Computed values

α-Ga2O3 (R-3c) doped with Ti on 3.12% of the Ga sites (1.3×10²¹ cm⁻³), dopants neutral and periodically arranged, cell fixed at undoped r2SCAN, Wyckoff site symmetry 1, no SOC | r2SCAN meta-GGA (remark: not checked against measurements; another form is close in energy, and other methods may prefer it; dopant states pin the Fermi level, so the carrier count is an estimate) | magnetic moment per dopant atom 0.93 μ_B | Ti local moment 0.81 μ_B | magnetic moment on the neighbours of Ti -0.01 μ_B
clean (010) facet of α-MoO3, ligand transfer O* + GeF4 → O-GeF3* + F*, which hands F to a top Mo atom (originally bonded to 6 O), surface area of 1.29 nm² per cell | RPBE//r2SCAN+rVV10 (remark: not checked against measurements; the slab may be too thin) | Ea from the adsorbed state 1.11 eV | transition-state energy relative to the separated reactants 1.47 eV | backward reaction barrier 0.11 eV | maximum energy climb along the reaction path, from any state to a later one 1.47 eV
TiSi (titanium monosilicide) (No. 62), one Br atom captured by the Ti monovacancy, Br (4 Si, 4 Ti neighbours), host Si moved off lattice sites, vacancy formation included, Br vs. HBr minus released H2, Ti vs. elemental Ti | r2SCAN meta-GGA (remark: not checked against measurements) | E_sol (no ZPE) 5.82 eV | E_sol (with ZPE) 5.83 eV
AlH(CH3)2* → Al(CH3)2* + H* on Ir-precovered Al/Ir-terminated IrAl(110) (15.6 Ir/nm²), in-plane cell area 1.02 nm² | harmonic transition-state theory on r2SCAN+rVV10//rev-vdW-DF2 (remark: the same calculation in rev-vdW-DF2 missed its lab check on clean surfaces' barriers; an adsorbed state may be short-lived) | log10(k_rev/s⁻¹) at 300 °C, per site at unit coverages 7.9
theta-alumina (No. 12), H(i)–V(Al) pair, charge -1, spin 1/2, on the Al site with 4 O at a mean 1.77 Å, about Cs symmetry, nucleus: Al with 6 O at 1.85 to 2.04 Å, 1.89 Å from the atom with the most spin, mean of 2 alike | HSE06 hybrid DFT | quadrupole coupling constant CQ(²⁷Al) 3.43 MHz | asymmetry of the EFG tensor 0.21 | atomic spin population (Voronoi partitioning) -0.005 electrons | atomic s spin population ρs (PAW sphere) -0.003 electrons | PAW-sphere p spin population of the atom -0.005 electrons | d-orbital spin population in the atom's PAW sphere -0.001 electrons
CH3CH2I adsorbed on Mo(110) precovered with 1.1 PhMe per nm², in-plane cell area 1.75 nm² | r2SCAN+rVV10//rev-vdW-DF2 (remark: the same calculation in rev-vdW-DF2 missed its lab check on clean surfaces) | adsorbate binding energy (negative = attractive) -1.43 eV
monoclinic hafnium oxide (No. 14), Ta(Hf)–Sr(Hf) pair, charge -2, spin 1/2, about C1 symmetry, nucleus: O with 1 Ta at 2.04 Å and 2 Hf at 2.06 to 2.12 Å, 2.04 Å from the atom with the most spin | r2SCAN on HSE06 geometries | atomic spin population (Voronoi partitioning) 0.037 electrons
Si diffusion along the coincidence interface of Rh(111) with Si-terminated 3C-SiC(111), 4:3 surface unit cells, twist angle 30°, in-plane strain in SiC of 0.7% and 0.7% | DFT (PBEsol) (remark: the same calculation in r2SCAN missed its lab check; an idealized interface) | Si_Rh–V_Rh pair migration barrier along [-101] 1.19 eV | Si_Rh–V_Rh pair migration barrier along [1-21] 1.19 eV | Si interstitial(cy) migration barrier along [-101] 1.06 eV | Si interstitial(cy) migration barrier along [1-21] 1.06 eV